Formula  Symmetry  Method  Volume [Å³/atom]
Ti2Si  P6_3/mmc, #194  PET-OMat-S (machine-learned potential)  15.1